Computed values

| formula | symmetry | theory | result |
|---|---|---|---|
| Mg2NiCr3S8 | R-3m | DFT-r2SCAN | asymmetry parameter of the electric field gradient at Cr 0.30; absolute value of eQV_zz/h at the chromium nucleus 4.33 MHz; highest NQR transition frequency for Cr 2.20 MHz |
| K2[B(OH)3](C2O4) | Pnma | r2SCAN+rVV10 | electric field gradient V_zz at K -1.15 ×10²¹ V/m²; asymmetry parameter of the electric field gradient at K 0.86; absolute value of eQV_zz/h at the potassium nucleus 1.68 MHz; highest NQR transition frequency for K 0.940 MHz; electric field gradient V_zz at B 2.53 ×10²¹ V/m²; asymmetry parameter of the electric field gradient at B 0.21 |